{"compound": "Fe2RuCd3", "space_group": "P4/mmm", "method": "AM05", "density of states within about 0.2 eV of the Fermi energy [states/eV per atom]": 0.867, "spin polarisation near the Fermi level [%]": -62.27, "largest local spin magnetic moment μ_spin [μ_B]": 2.573}
{"compound": "Ir4NiAu", "space_group": "P4/mmm", "method": "GAM", "density of states within about 0.2 eV of the Fermi energy [states/eV per atom]": 1.308}
{"compound": "Ir2ZnGa", "space_group": "#123", "method": "r²SCAN-L", "density of states within about 0.2 eV of the Fermi energy [states/eV per atom]": 0.218, "⟨vF⟩ [10⁵ m/s]": 9.946}
{"compound": "NiSi", "space_group": "P4/nmm", "method": "SCAN", "density of states within about 0.2 eV of the Fermi energy [states/eV per atom]": 0.272, "⟨vF⟩ [10⁵ m/s]": 5.983}
{"compound": "YNiAl", "space_group": "#189", "method": "LDA", "density of states within about 0.2 eV of the Fermi energy [states/eV per atom]": 0.797}
{"compound": "Ga2Al2PSb3", "space_group": "#160", "method": "PBEsol", "density of states within about 0.2 eV of the Fermi energy [states/eV per atom]": 0.045, "GH [GPa]": 30.76, "E_VRH [GPa]": 78.21, "second-order elastic constant C11 [GPa]": 99.84, "second-order elastic constant C12 [GPa]": 36.69, "second-order elastic constant C13 [GPa]": 31.09}
{"compound": "Ti2NbSn", "space_group": "P4/mmm", "method": "LDA", "density of states within about 0.2 eV of the Fermi energy [states/eV per atom]": 0.767, "⟨vF⟩ [10⁵ m/s]": 3.415}
{"compound": "Zr2TiGa", "space_group": "#123", "method": "r²SCAN+D3(BJ)-ATM", "density of states within about 0.2 eV of the Fermi energy [states/eV per atom]": 0.822, "⟨vF⟩ [10⁵ m/s]": 2.946}
{"compound": "Ba", "space_group": "Im-3m", "method": "r²SCAN+D3(BJ)-ATM", "density of states within about 0.2 eV of the Fermi energy [states/eV per atom]": 1.241, "⟨vF⟩ [10⁵ m/s]": 4.003, "intraband plasma frequency ωp (isotropic average) [eV]": 2.981, "product of resistivity and electron mean free path, averaged over directions [10⁻¹⁶ Ω m²]": 24.65}
{"compound": "ScZn3", "space_group": "#221", "method": "HSEsol", "density of states within about 0.2 eV of the Fermi energy [states/eV per atom]": 0.671, "⟨vF⟩ [10⁵ m/s]": 5.748}
{"compound": "AlScIrPt", "space_group": "F-43m", "method": "r²SCAN", "density of states within about 0.2 eV of the Fermi energy [states/eV per atom]": 0.556, "⟨vF⟩ [10⁵ m/s]": 5.419, "intraband plasma frequency ωp (isotropic average) [eV]": 5.875, "product of resistivity and electron mean free path, averaged over directions [10⁻¹⁶ Ω m²]": 9.413}
{"compound": "ZrIr2Zn", "space_group": "Fm-3m", "system": "on the lattice of ZrCu2Zn", "method": "SOGGA", "density of states within about 0.2 eV of the Fermi energy [states/eV per atom]": 0.097, "intraband plasma frequency ωp (isotropic average) [eV]": 2.179, "product of resistivity and electron mean free path, averaged over directions [10⁻¹⁶ Ω m²]": 65.11}
{"compound": "TiHfNiAu", "space_group": "#99", "system": "on the lattice of TiTaNiAu", "method": "LDA", "density of states within about 0.2 eV of the Fermi energy [states/eV per atom]": 0.625, "⟨vF⟩ [10⁵ m/s]": 3.456}
{"compound": "Mo5As2P3", "space_group": "#187", "system": "on the lattice of Ta5As2P3", "method": "HSE06", "density of states within about 0.2 eV of the Fermi energy [states/eV per atom]": 0.378}
{"compound": "SrNiGaGe2", "space_group": "#107", "system": "on the lattice of SrNiSnGe2", "method": "r²SCAN+rVV10", "density of states within about 0.2 eV of the Fermi energy [states/eV per atom]": 0.339}
{"compound": "Ti3Ga2", "space_group": "R-3m", "method": "PBEsol", "density of states within about 0.2 eV of the Fermi energy [states/eV per atom]": 0.913, "spin polarisation near the Fermi level [%]": -3.08, "GH [GPa]": 50.17, "E_VRH [GPa]": 133.0, "second-order elastic constant C11 [GPa]": 225.0, "second-order elastic constant C12 [GPa]": 103.9}